Simulation summary

Se2S [#5]
functional: phonons at Γ and the response to a field (r2SCAN)
static permittivity, as AMSET was given it: 7.0
polar phonon's effective energy: 15 meV

Cu9Al3Ge [#215]
functional: r2SCAN
volume: 12 Å³/atom

Be5PtTe6 [#131], temperature: 300, mass of: Be, mass: 65.4
functional: Boltzmann equation in r2SCAN, with Be's mass set to 65.4
mean lattice thermal conductivity at 300 K by the Boltzmann equation in r2SCAN, with one element's mass changed: 16.73 W/(m K)
lattice thermal conductivity in its best direction at 300 K by the Boltzmann equation in r2SCAN, with one element's mass changed: 21.60 W/(m K)
lattice thermal conductivity in its worst direction at 300 K by the Boltzmann equation in r2SCAN, with one element's mass changed: 6.99 W/(m K)
ratio of the best direction's lattice thermal conductivity to the worst's at 300 K by the Boltzmann equation in r2SCAN, with one element's mass changed: 3.09
mean lattice thermal conductivity with one isotope of each element at 300 K by the Boltzmann equation in r2SCAN, with one element's mass changed: 17.43 W/(m K)
mean width of the phonons, as a share of their frequency, at 300 K by the Boltzmann equation in r2SCAN, with one element's mass changed: 0.38 %

Mg2IrAuSb2 [#115]
functional: r2SCAN+rVV10
ratio of the second-greatest to the greatest of the three principal plasma energies: 1
share of sunlight that a flat surface absorbs: 45 %
transmittance of daylight through a film 10 nm thick: 57 %
plasmonic quality −ε1/ε2 at 633 nm: 0.45
reflectance at 633 nm: 46 %
contrast of the reflectance between polarisations at 633 nm: 20 points